Computed values

With LDA, we obtain for Y3Al4Ge2 in P-62m a D(E) averaged from about 0.2 eV below to about 0.2 eV above EF of 0.449 states/eV per atom.